Simulation summary

At the harmonic transition-state theory on optB88-vdW//rev-vdW-DF2 level, HCOOH(a) → HCOO(a) + H(a) on Ru(0001) precovered with 0.6 p-cymene/nm² (1.59 nm² cell, cymene: p-cymene) (remark: the same calculation in rev-vdW-DF2 missed its lab check on clean surfaces' barriers) shows a log10 of the forward rate constant in s⁻¹ (200 °C) of 12.2, a log10 of the forward rate constant in s⁻¹ (300 °C) of 12.4, a log10 of the forward rate constant in s⁻¹ (400 °C) of 12.5 and a log10 of the backward rate constant in s⁻¹ (300 °C, per site at unit coverages) of 2.5.
At the harmonic transition-state theory on optB88-vdW//rev-vdW-DF2 level, the reaction RuCl4* + Al* → RuCl3* + AlCl* on Al-terminated RuAl(100) precovered with 14.9 Al per nm² (1.07 nm² cell) (remark: the same calculation in rev-vdW-DF2 missed its lab check on clean surfaces' barriers; an adsorbed state may be short-lived; the layer is metastable; the barrier may be too low, as DFT didn't follow the whole path; only an estimate, as no saddle converged; may be too fast, as any rise to the separated fragments isn't counted; further bonds break past the saddle) shows a log10 of the forward rate constant in s⁻¹ (200 °C, per site at unit coverages) of 5.8, a log10 of the forward rate constant in s⁻¹ (300 °C, per site at unit coverages) of 7.1 and a log10 of the forward rate constant in s⁻¹ (400 °C, per site at unit coverages) of 8.0.
At the harmonic transition-state theory on r2SCAN+rVV10//rev-vdW-DF2 level, MoF$_5$(ads) → MoF$_4$(ads) + F(ads) on Mo(110) at a Si precoverage of 10.7 nm⁻² (1.12 nm² cell) (remark: the same calculation in rev-vdW-DF2 missed its lab check on clean surfaces' barriers; a ligand has nearly left the adsorbed molecule; may be too fast, as any rise to the separated fragments isn't counted) shows a log10 of the forward rate constant in s⁻¹ (200 °C) of 11.6, a log10 of the forward rate constant in s⁻¹ (300 °C) of 11.7 and a log10 of the forward rate constant in s⁻¹ (400 °C) of 11.8.
According to harmonic transition-state theory on rev-vdW-DF2, breakdown of Al(CH$_3$)F already adsorbed on platinum (111) into AlF* and CH$_3$* (remark: this method missed its lab check on barriers; a bond is so stretched that an adsorbate may be little more than its pieces) has a log10 of the forward rate constant in s⁻¹ (200 °C) of 12.4, a log10 of the forward rate constant in s⁻¹ (300 °C) of 12.4 and a log10 of the forward rate constant in s⁻¹ (400 °C) of 12.4.
According to harmonic transition-state theory on r2SCAN+rVV10//rev-vdW-DF2, Rh(hfac)(CO)$_2$* → Rh(CF$_3$C(O)CC(CF$_3$)O)(CO)$_2$* + H* on Rh(211) + 11.2 B/nm² (1.78 nm² cell, hfac: hexafluoroacetylacetonate) (remark: the same calculation in rev-vdW-DF2 missed its lab check on clean surfaces' barriers; the surface itself rearranges; the slab's lower magnetic state isn't used; may be too fast, as any rise to the separated fragments isn't counted) has a log10 of the forward rate constant in s⁻¹ (200 °C) of 3.2, a log10 of the forward rate constant in s⁻¹ (300 °C) of 4.8, a log10 of the forward rate constant in s⁻¹ (400 °C) of 6.0 and a log10 of the reaction probability per collision from the gas (300 °C) of 0.0.
According to harmonic transition-state theory on r2SCAN+rVV10//rev-vdW-DF2, the reaction Si(CH3)3(OC(CH3)(CHC(CH3)(O)))* → acac* + Si(CH3)3* on Ni(111) (acac: acetylacetonate) (remark: the same calculation in rev-vdW-DF2 missed its lab check on barriers) has a log10 of the forward rate constant in s⁻¹ (200 °C) of 0.1, a log10 of the forward rate constant in s⁻¹ (300 °C) of 2.2, a log10 of the forward rate constant in s⁻¹ (400 °C) of 3.7, a log10 of the backward rate constant in s⁻¹ (300 °C, per site at unit coverages) of 2.7 and a log10 of the reaction probability per collision from the gas (300 °C) of 0.0.
According to harmonic transition-state theory on optB88-vdW//rev-vdW-DF2, the reaction dmap* → CH3N(CH3)CH2C(CH3)O* + H* on Ni-terminated δ-Ni2Si(100) (axes b < a < c) precovered with 15.3 Si per nm² (1.05 nm² cell, dmap: 1-dimethylamino-2-propoxide) (remark: the same calculation in rev-vdW-DF2 missed its lab check on clean surfaces' barriers; a structure isn't fully relaxed) has a log10 of the forward rate constant in s⁻¹ (200 °C) of -6.8, a log10 of the forward rate constant in s⁻¹ (300 °C) of -3.2 and a log10 of the forward rate constant in s⁻¹ (400 °C) of -0.7.
According to harmonic transition-state theory on r2SCAN+rVV10//rev-vdW-DF2, the elementary step Mo(PF$_3$)$_2$* → Mo(PF$_3$)* + PF$_3$* over Mo/Si-terminated MoSi$_2$(110) (tetragonal phase) (remark: the same calculation in rev-vdW-DF2 missed its lab check on barriers; a ligand is bound by another atom than usual; no saddle was found on the path) has a log10 of the forward rate constant in s⁻¹ (200 °C) of 11.7, a log10 of the forward rate constant in s⁻¹ (300 °C) of 12.0, a log10 of the forward rate constant in s⁻¹ (400 °C) of 12.3 and a log10 of the backward rate constant in s⁻¹ (300 °C, per site at unit coverages) of 9.5.
According to harmonic transition-state theory on r2SCAN+rVV10//rev-vdW-DF2, the reaction Ir(Me-amd)(CO)2* → Ir(CO)2* + Me-amd* on Ir(111) precovered with 7.4 O per nm² (1.61 nm² cell, Me-amd: N,N'-dimethylacetamidinate) (remark: the same calculation in rev-vdW-DF2 missed its lab check on clean surfaces' barriers; DFT didn't follow the whole path; may be too fast, as any rise to the separated fragments isn't counted) has a log10 of the forward rate constant in s⁻¹ (200 °C) of 3.0, a log10 of the forward rate constant in s⁻¹ (300 °C) of 4.9, a log10 of the forward rate constant in s⁻¹ (400 °C) of 6.3 and a log10 of the reaction probability per collision from the gas (300 °C, if the layer doesn't block it) of 0.0.
At the harmonic transition-state theory on optB88-vdW//rev-vdW-DF2 level, SiH$_2$Cl$_2$(ad) → SiHCl$_2$(ad) + H(ad) on Co/Si-terminated CoSi(100) precovered with CO at 3.4 × 10¹⁴ cm⁻² (1.17 nm² cell) (remark: the same calculation in rev-vdW-DF2 missed its lab check on clean surfaces' barriers) shows a log10 of the forward rate constant in s⁻¹ (200 °C) of 10.2, a log10 of the forward rate constant in s⁻¹ (300 °C) of 10.7, a log10 of the forward rate constant in s⁻¹ (400 °C) of 11.1, a log10 of the backward rate constant in s⁻¹ (300 °C, per site at unit coverages) of 12.3 and a log10 of the reaction probability per collision from the gas (300 °C, if the layer doesn't block it) of 0.0.
According to harmonic transition-state theory on RPBE//rev-vdW-DF2, the reaction Cu(hfac)(cod)* → Cu(CF3C(O)CC(CF3)O)(cod)* + H* on Al-terminated θ-CuAl2(001) precovered with 15.9 Al per nm² (1.83 nm² cell, cod: 1,5-cyclooctadiene, hfac: hexafluoroacetylacetonate) (remark: the surface itself rearranges; may be too fast, as any rise to the separated fragments isn't counted) has a log10 of the forward rate constant in s⁻¹ (200 °C) of -13.7, a log10 of the forward rate constant in s⁻¹ (300 °C) of -9.0, a log10 of the forward rate constant in s⁻¹ (400 °C) of -5.7 and a log10 of the reaction probability per collision from the gas (300 °C) of -20.6.
According to harmonic transition-state theory on optB88-vdW//rev-vdW-DF2, the reaction Ni(tmeda)Cl* → Ni(tmeda)* + Cl* on Al-terminated NiAl(100) (tmeda: tetramethylethylenediamine) (remark: the same calculation in rev-vdW-DF2 missed its lab check on barriers) has a log10 of the forward rate constant in s⁻¹ (200 °C) of 10.9, a log10 of the forward rate constant in s⁻¹ (300 °C) of 11.2, a log10 of the forward rate constant in s⁻¹ (400 °C) of 11.4 and a log10 of the backward rate constant in s⁻¹ (300 °C, per site at unit coverages) of 10.0.